DFT results

formula  case  theory  remark  sum of Si atomic spin populations [electrons]  sum of Ta atomic spin populations [electrons]
c-elemental silicon  Ta interstitial defect (Ta_i), charge +1, spin 1, about C3v symmetry  r2SCAN on HSE06 geometries  the ground state is unsure; sensitive to the k-mesh  1.36  0.64